Simulation summary

crystal, space group, case, method, remark, result, measured
B3 aluminium phosphide, -, "(110) surface plane, 11.7 Å film", revPBE+D3(BJ), -, ionization potential 5.66 eV, -
Fe3MnPtNi, P4mm, "(110) surface plane, 7.2 Å film", DFT (PBEsol), doubtful, average nearest-neighbour interatomic distance 2.442 angstrom; slab thickness between the outermost nuclei 5.714 angstrom; shortest nearest-neighbor distance 2.364 angstrom, -
HfZrCN, R3m, "Sn_Zr, 1 in 7", vdW-DF-cx, doubtful: it includes the strain energy of another functional's geometry, substitution energy 6.07 eV, -
HgZnS2, P3m1, "Al_Hg (site 2 of 3), 1 in 9", DFT-LDA, -, calculated energy separation between the highest filled and lowest empty states 0.000 eV, -
IrPtSi2, Pmn21, -, PET-MAD-S 1.6 (machine-learned potential), -, V/N 14.6 Å³ per atom, -
GaSbP6, R3m, -, PET-OMAD-S (machine-learned potential), -, Hill-averaged shear modulus G_H 33.02 GPa; Hill-averaged Young's modulus 82.07 GPa; elastic stiffness coefficient c11 133.2 GPa; elastic stiffness coefficient c12 41.46 GPa; elastic stiffness coefficient c13 34.59 GPa; elastic stiffness coefficient c33 50.12 GPa, -
In3AlP3As, R3m, "neutral Al vacancy, 32-atom cell", DFT (PBE), -, mean outward relaxation of the nearest neighbours around the defect -0.101 angstrom; maximum displacement of a host atom from its unrelaxed position 0.338 angstrom, -
Co2NiSi6, P-3m1, "As_Si (next to 4 Co), 4.17% As", DFT (PBE), doubtful, electronic density of states near the Fermi level (within about 0.4 eV) 0.222 states/eV per atom, -
SrZn2Si2, Imm2, -, DFT (PBEsol), without LO-TO splitting, maximum zone-center phonon frequency (no LO-TO splitting) 352 cm-1, -
Suzuki-type Li6VCl8, -, "Va_Cl[0] (5-fold site), 30-atom cell", DFT (PBE), -, total magnetization of the cell 7 Bohr magnetons; highest spin magnetic moment among all atomic sites 3.748 Bohr magnetons, -
Zn4HfSnO8, F-43m, -, MACE-MPA-0 (machine-learned potential), -, Hill-averaged shear modulus G_H 48.37 GPa; Hill-averaged Young's modulus 130.5 GPa; highest Γ-point phonon frequency of the simulation cell 708.7 cm-1; mixing energy relative to Zn2SnO4 and Zn2HfO4 in the Fd-3m structure -1.777 meV per atom; Poisson's ratio from the Hill-averaged bulk and shear moduli 0.349; polycrystalline longitudinal elastic wave velocity v_l 5.548 km/s, -
Al3P2As, Pmn21, "(100) surface plane, 7.9 Å film", HSE06@PBE, -, ionization potential 6.10 eV, -
Al5SbP2As2, P1, -, DFT (PBEsol), doubtful, CBM effective mass 0.32 m_0, -
WSSe, P-6m2, "W_S[0], 24-atom cell, from the pure elements", DFT-LDA, doubtful: it includes the strain energy of another functional's geometry, energy of formation 6.76 eV, -
Cd4Se3S, P-43m, -, DFT (PBEsol), -, lattice parameter a 6.025 angstrom, -
Cd2SeTe, P3m1, "(11-20) surface plane, 4.4 Å film", DFT (PBEsol), -, E_vac − E_CBM 3.45 eV, -
trigonal tellurium, -, "H_i[0], 27-atom cell", PBE+D3(BJ), -, maximum displacement of a host atom from its unrelaxed position 0.435 angstrom, -
β-indium monoselenide, P63/mmc, "In_Se[0], 32-atom cell, Se-rich", DFT (PBE), doubtful: it includes the strain energy of another functional's geometry, energy of formation 3.66 eV, -
Hf3SSe5, Cm, "sheet, 1 layer", PBE+D3(BJ), -, cleavage energy 0.42 J m⁻², -
ScB2AlN4, P3m1, -, DFT (PBEsol), -, V/N 9.0 Å³ per atom, -
Ta2N, P-31m, "(10-10) surface, 18.2 Å film", DFT (PBEsol), -, average nearest-neighbour interatomic distance 2.113 angstrom; slab thickness between the outermost nuclei 16.69 angstrom; shortest nearest-neighbor distance 1.997 angstrom, -
CoNiGeSi, P21, "(100) surface plane, 9.0 Å film", r2SCAN meta-GGA, doubtful: it includes the strain energy of another functional's geometry, surface energy 1.25 J m⁻², -
CdMgSSe, R3m, "(11-20) surface plane, 4.2 Å film", DFT (PBEsol), -, average nearest-neighbour interatomic distance 2.430 angstrom; slab thickness between the outermost nuclei 2.717 angstrom; shortest nearest-neighbor distance 2.369 angstrom, -
hcp palladium, -, "(0001) surface plane, 11.4 Å film", DFT (PBE), -, electron work function 5.29 eV, "Pd (Fm-3m): work function = 5 eV (polycrystal, outgassed and annealed at high temperature in high vacuum)"